Simulation summary

[r²SCAN+rVV10] Ru(10-10) whose terrace holds 1.1 F atoms per nm², etch step *RuF4 + *F → RuF5(g) (the Ru is an adatom, and takes F from the terrace), 0.92 nm² cell (remark: its electronic state is in doubt; other bonds change too; r2SCAN+rVV10's magnetism here may be an artefact): ZPE(TS) − ZPE(IS), with IS the start of the reaction path = -0.02 eV
[r²SCAN+rVV10] hydroxylated (-111) face of monoclinic-phase HfO2 with singly coordinated OH at 2.3 nm⁻² and bridging OH at 2.3 nm⁻², band of the Hf-O stretch of OH bonded to Hf (mixed with the torsion of OH bonded to Hf; one mode per cell) at the reacting site before the step O-H* + AlEt3 → O-AlEt2* + C2H6, 1.3 nm² cell (remark: not checked against measurements): surface-normal component of the infrared intensity per cell = 1.4 km/mol
[DD-r²SCAN] hexagonal GaN, F_{N}–Ge_{Ga} center, in its lowest form at each charge (remark: the pair may not be bound; not checked against measurements): transition level ε(1+/3+) measured from the VBM = 1.67 eV, pressure coefficient of the (+3/+1) transition level relative to the valence band maximum = -9 meV/GPa, d(E_C − E_T)/dp, +3/+1 level = 46 meV/GPa
[HSE06 at r²SCAN's lattice] α-Al2O3, C_{Al}–Zn_{Al} center, charge +1, C1 symmetry, local vibrational mode: the 3rd highest of 3, mostly of atoms other than the defect's C (remark: its lab check passed, but had no case like this): mode frequency (harmonic) = 1083 cm-1